Calculated properties

DFT (r2SCAN) predicts that rhombohedral Cd₂Mg₂S₃Te in R3m, rhombohedral has an average volume per atom of 26.2 Å3/atom.
DFT (r2SCAN) predicts that α-BaHfP₂O₈ (+1.5% uniaxial strain along [001]) has an average volume per atom of 15.0 Å3/atom.